When a Zn atom (bonded to 4 O; 3.37 Å from the defect) at interstitial H (charge -1; as H on metal; nearest metals Zn at 1.6 Å, Zn at 1.7 Å, Zn at 2.4 Å, Zn at 2.5 Å and In at 3.1 Å) in amorphous ternary oxide containing indium and zinc in a mole ratio of 1 to 5 is calculated with HSE06 on r²SCAN geometries (remark: such values missed their lab check; a learned potential made the glass; usually not the lowest form at this charge), the C_Q(⁶⁷Zn) is -10.1 MHz.

When a Zn atom (bonded to 4 O; 2.58 Å from the defect) at interstitial H (charge -1; as a hydroxyl; nearest metals Zn at 2.2 Å, Zn at 2.4 Å, Zn at 2.4 Å, Zn at 2.5 Å and Zn at 2.6 Å) in amorphous Ga-Zn oxide (Ga:Zn = 1:2) is calculated with HSE06 on r²SCAN geometries (remark: such values missed their lab check; a learned potential made the glass; metals trap two of the electrons, and in HSE06 such forms are almost never as stable as charge +1; includes a lasting rearrangement of the glass), the C_Q(⁶⁷Zn) is -19.6 MHz.